Simulation summary

We ran r²SCAN on ordered In₀.₇₅Ga₀.₂₅P (space group P4̄3m) and found that its G-modulus is 38 GPa and its Young modulus is 98 GPa.

We ran r²SCAN on ilmenite-type zinc metagermanate (space group R3̄) and found that its G-modulus is 63 GPa and its Young modulus is 169 GPa.

When B2 ScPt (space group Pm-3m) is calculated with r²SCAN, the G-modulus is 45 GPa and the Young modulus is 122 GPa.

When Ti4AlGe7 (space group I-4m2) is calculated with r²SCAN, the G-modulus is 88 GPa and the Young modulus is 212 GPa.

When BiZn2VO6 (space group P-1) is calculated with r²SCAN, the G-modulus is 34 GPa and the Young modulus is 89 GPa.

When AuGe₂As₃ (space group Cc) is calculated with r²SCAN+rVV10, the G-modulus is 30 GPa and the Young modulus is 79 GPa.

We ran r²SCAN on the molybdenum manganese boride Mo₃Mn₃B₈ (space group Pmm2) and found that its G-modulus is 197 GPa and its Young modulus is 475 GPa.

When ordered In₀.₇₅Ga₀.₂₅N (space group P6₃mc) is calculated with r²SCAN, the G-modulus is 66 GPa and the Young modulus is 174 GPa.